First-principles data

## KYCdSe3 (space group Cmcm, No. 63)
r²SCAN+rVV10 results
shortest Cd–Se bond length: 2.59 Å
shortest Y–Se bond length: 2.89 Å
shortest K–Se bond length: 3.30 Å

## SrTiVO5 (space group C2/c)
r²SCAN+U results
shortest V–O bond length: 1.78 Å
shortest Ti–O bond length: 1.89 Å
shortest Sr–O bond length: 2.47 Å

## Ca2ZnSn (space group Fm-3m, No. 225)
r2SCAN results
shortest Ca–Sn bond length: 3.25 Å
shortest Ca–Zn bond length: 3.25 Å

## C10H12N2O2 (space group P-1, No. 2)
r²SCAN+rVV10 results
shortest H–N bond length: 1.04 Å
shortest C–H bond length: 1.08 Å
shortest C–O bond length: 1.24 Å
shortest C–N bond length: 1.29 Å
shortest C–C distance: 1.39 Å

## MgInAl (space group C2/m)
r2SCAN results
shortest Al–Al distance: 2.80 Å
shortest In–In distance: 2.93 Å
shortest Mg–Al bond length: 2.99 Å

## BaMn2Fe4O11 (space group Cc, No. 9)
r²SCAN+U results
shortest Fe–O bond length: 1.84 Å
shortest Mn–O bond length: 1.89 Å
shortest Ba–O bond length: 2.79 Å

## WTe3 (space group P21/c, No. 14)
r²SCAN+rVV10 results
shortest W–Te bond length: 2.65 Å

## RaHCl (space group P4/nmm)
r²SCAN+rVV10 results
shortest Ra–H bond length: 2.73 Å
shortest Ra–Cl bond length: 3.28 Å

## K3Au2 (space group Immm, No. 71)
r2SCAN results
shortest Au–Au distance: 2.81 Å
shortest K–Au bond length: 3.40 Å

## EuAl3AmO7 (space group Cmm2, No. 35)
r2SCAN results
shortest Al–O bond length: 1.73 Å
shortest Am–O bond length: 2.43 Å
shortest Eu–O bond length: 2.48 Å

## ErY3S6 (space group R-3, No. 148)
r²SCAN+rVV10 results
shortest Er–S bond length: 2.64 Å
shortest Y–S bond length: 2.70 Å

## Ti3NiSi3 (space group C2/m, No. 12)
r2SCAN results
shortest Ni–Si bond length: 2.19 Å
shortest Si–Si distance: 2.37 Å
shortest Ti–Si bond length: 2.56 Å

## Cr2Rh6Pd (space group C2/m, No. 12)
r2SCAN results
shortest Rh–Rh distance: 2.65 Å
shortest Cr–Rh bond length: 2.67 Å
shortest Rh–Pd bond length: 2.69 Å

## Rb2Pu(PO4)2 (space group P-3, No. 147)
r²SCAN+U results
shortest P–O bond length: 1.51 Å
shortest Pu–O bond length: 2.24 Å
shortest Rb–O bond length: 2.79 Å

## RhBrCl2 (space group C2/m, No. 12)
r²SCAN+rVV10 results
shortest Rh–Cl bond length: 2.35 Å
shortest Rh–Br bond length: 2.47 Å

## FrRhH4 (space group C2/c, No. 15)
r2SCAN results
shortest Rh–H bond length: 1.56 Å
shortest Fr–H bond length: 2.91 Å

## Ru2ZrGe (space group Fm-3m, No. 225)
r2SCAN results
shortest Ru–Ge bond length: 2.70 Å
shortest Ru–Zr bond length: 2.70 Å

## Pb10ZnCr6Si2O32F2 (space group P-1, No. 2)
r2SCAN results
shortest Cr–O bond length: 1.61 Å
shortest Si–O bond length: 1.63 Å
shortest Zn–O bond length: 2.03 Å
shortest Zn–F bond length: 2.06 Å
shortest Pb–O bond length: 2.31 Å

## Y3Pt5Si (space group Imma, No. 74)
r2SCAN results
shortest Pt–Si bond length: 2.42 Å
shortest Y–Pt bond length: 2.86 Å

## Sr2YBiO6 (space group C2/m, No. 12)
r2SCAN results
shortest Bi–O bond length: 2.10 Å
shortest Y–O bond length: 2.22 Å
shortest Sr–O bond length: 2.51 Å

## U2PtSb4 (space group P-4m2, No. 115)
r²SCAN+rVV10 results
shortest Pt–Sb bond length: 2.64 Å
shortest Sb–Sb distance: 3.10 Å
shortest U–Pt bond length: 3.12 Å

## K2InTiI6 (space group P1, No. 1)
r²SCAN+U+rVV10 results
shortest Ti–I bond length: 2.83 Å
shortest In–I bond length: 3.28 Å
shortest K–I bond length: 3.48 Å

## SrPd9Ga3 (space group C2/m, No. 12)
r2SCAN results
shortest Pd–Ga bond length: 2.51 Å
shortest Sr–Pd bond length: 3.11 Å

## MnPdTiSe4 (space group Cm)
r2SCAN results
shortest Ti–Se bond length: 2.42 Å
shortest Mn–Se bond length: 2.56 Å
shortest Pd–Se bond length: 2.57 Å